DFT results

At the DFT (r2SCAN) level, interstitial Ag in Cu2O (space group Pn-3m) shows a nearest-neighbor Ag-Cu distance (charge state +1) of 2.44 Å.